Simulation summary

DFT-PBEsol run on Sr₇Ag₃ in P6₃mc finished: density of states within about 0.4 eV of the Fermi level = 0.860 states/eV per atom
DFT-PBEsol run on Sr₂AuGe₃ in Fmmm, Zn_Ge center (site 2 of 2), 1 out of 12 finished: density of states within about 0.4 eV of the Fermi level = 0.337 states/eV per atom
DFT (r2SCAN) run on Sr₂Ca₂La₄In₇Sn in Cm, middle dopant pair finished: density of states within about 0.4 eV of the Fermi level = 0.604 states/eV per atom, interaction energy of the pair (negative for attraction) = 0.094 eV
DFT-PBEsol run on HfZr₂Ga₂ in P4/mbm finished: density of states within about 0.4 eV of the Fermi level = 1.015 states/eV per atom, shear modulus (Hill average) = 76.44 GPa, Young's modulus (Hill average) = 190.6 GPa, elastic constant C11 = 226.5 GPa, elastic constant C12 = 70.80 GPa, elastic constant C13 = 91.95 GPa
DFT (r2SCAN) run on Ti2NbIn in P4/mmm, neutral Ti vacancy, 32-atom cell finished: density of states within about 0.4 eV of the Fermi level = 1.031 states/eV per atom
hybrid DFT (HSE06) run on Nb₃W₃Mo₂ in Immm, Nᵢ⁰ center, simulation box of 32 atoms finished: density of states within about 0.4 eV of the Fermi level = 0.388 states/eV per atom
hybrid DFT (HSE06) run on ZrMoZn₄ in F4̄3m, Nb_Mo center, 1 out of 4 finished: density of states within about 0.4 eV of the Fermi level = 0.479 states/eV per atom
hybrid DFT (HSE06) run on YFeIn₅ in P4/mmm, Y_Fe⁰ center, simulation box of 28 atoms finished: density of states within about 0.4 eV of the Fermi level = 0.323 states/eV per atom, spin polarisation near the Fermi level = 7.56 %, net spin moment of the cell = 3.131 μB, largest spin moment on one atom = 2.984 μB
optPBE-vdW run on LuAuIn in P31m, Ga_Au center (next to 3 In and 6 Lu), 1 out of 9 finished: density of states within about 0.4 eV of the Fermi level = 0.386 states/eV per atom
SCAN run on La5Bi4Sb in Immm finished: density of states within about 0.4 eV of the Fermi level = 0.165 states/eV per atom
DFT (r2SCAN) run on β-WB, Mo_W center, 1 out of 14 finished: density of states within about 0.4 eV of the Fermi level = 0.361 states/eV per atom
hybrid DFT (HSE06) run on Zr3IrRhAuZn3 in P3 finished: density of states within about 0.4 eV of the Fermi level = 0.515 states/eV per atom
rVV10 run on SnPt₂S₂Se₄ in C2/m, N_Se center (next to 3 Pt), 1 out of 12 finished: density of states within about 0.4 eV of the Fermi level = 0.176 states/eV per atom
DFT (LDA) run on PtAgCu8Al2 in P1 finished: density of states within about 0.4 eV of the Fermi level = 0.276 states/eV per atom
DFT-PBEsol run on antiperovskite Co3SnC in Pm-3m, As substituting for Sn, 1 in 7 (remark: doubtful: the average over energy may be far from the value at the Fermi level itself, and can even change the other way) finished: density of states within about 0.4 eV of the Fermi level = 0.861 states/eV per atom
r2SCAN+SOC run on Ba₂IrBiN in P4/mmm finished: density of states within about 0.4 eV of the Fermi level = 0.367 states/eV per atom